hcp Sc in P63/mmc by PBE → minimum optical phonon frequency ω_min at the Γ point (imaginary modes negative) 133.0 cm-1
Zn2AsI in R3m by PBE+D3(BJ) → minimum optical phonon frequency ω_min at the Γ point (imaginary modes negative) 37.71 cm-1
Ga2SeS, atomically thin sheet by r²SCAN → minimum optical phonon frequency ω_min at the Γ point (imaginary modes negative) 109.1 cm-1
Mg2ZnO3 in P-3m1, -1% uniaxial strain along [0001] by rigid-ion Morse (force field) → minimum optical phonon frequency ω_min at the Γ point (imaginary modes negative) 161.0 cm-1
GaNi2Al in Fm-3m by LDA → minimum optical phonon frequency ω_min at the Γ point (imaginary modes negative) 168.6 cm-1
WMoS4, atomically thin sheet by PET-OMAD-S (machine-learned potential) → minimum optical phonon frequency ω_min at the Γ point (imaginary modes negative) 139.1 cm-1
ZrSi5C3Ge3 in Pm by PET-OMat-S (machine-learned potential) → minimum optical phonon frequency ω_min at the Γ point (imaginary modes negative) -47.20 cm-1
Na6SbBi in P-6m2, +1% uniaxial strain along [0001] by LDA → minimum optical phonon frequency ω_min at the Γ point (imaginary modes negative) 39.96 cm-1
Na2TaNbO6 in Pm by SevenNet-l3i5 (machine-learned potential) → minimum optical phonon frequency ω_min at the Γ point (imaginary modes negative) 40.68 cm-1
CaCdO2 in P4/mmm, +3.6% biaxial strain in the (001) plane, other dimensions held by LDA → minimum optical phonon frequency ω_min at the Γ point (imaginary modes negative) 115.8 cm-1
rhombohedral MoS2 by LDA → minimum optical phonon frequency ω_min at the Γ point (imaginary modes negative) 292.5 cm-1
ZrTe2, sheet, -0.5% uniaxial strain along a shortest lattice vector by CHGNet 0.3.0 (machine-learned potential) → minimum optical phonon frequency ω_min at the Γ point (imaginary modes negative) 69.50 cm-1